DFT results

Cu2WP2Cl2 (Fmm2, orthorhombic)
functional: PBE+D3(BJ)
remark: doubtful: the gap is so narrow that the bands may be inverted
hole conductivity effective mass (directional harmonic mean): 0.785 m0

W2MoS4Se2 (Cm, monoclinic)
functional: PBE+D3(BJ)
hole conductivity effective mass (directional harmonic mean): 0.700 m0

ordered Sn0.5Ge0.5Se0.75Te0.25 (Pm, monoclinic)
functional: optB88-vdW
hole conductivity effective mass (directional harmonic mean): 0.225 m0

CdMg4ZnO6 (cadmium magnesium zinc oxide) (P1, triclinic)
functional: PBE+D3
hole conductivity effective mass (directional harmonic mean): 1.153 m0

MgCdHgTe3 (magnesium cadmium mercury telluride) (Imm2, orthorhombic)
functional: LDA
hole conductivity effective mass (directional harmonic mean): 0.144 m0

Zn10S6Te3Se (P1)
functional: r2SCAN
hole conductivity effective mass (directional harmonic mean): 0.379 m0

ordered PbGe3S1.5Se2.5, ultrathin sheet
functional: PBEsol
hole conductivity effective mass (directional harmonic mean): 0.297 m0

ordered Sn0.5Ge0.5Bi2Te4 (C2/m, monoclinic)
functional: GLLB-SC
hole conductivity effective mass (directional harmonic mean): 0.107 m0

ordered Ca5Zn0.5Cd0.5O6 (C2/m, monoclinic)
functional: revPBE+D3(BJ)
remark: doubtful
hole conductivity effective mass (directional harmonic mean): 1.404 m0

HfGeZrTiO8 (I-4, tetragonal)
functional: WC
hole conductivity effective mass (directional harmonic mean): 2.023 m0

ordered In0.5Ga0.5AlO3 (Cm, monoclinic)
functional: revPBE
hole conductivity effective mass (directional harmonic mean): 2.916 m0

ScYAlN3 (scandium yttrium aluminum nitride) (Cc, monoclinic)
functional: r2SCAN
remark: doubtful
hole conductivity effective mass (directional harmonic mean): 0.962 m0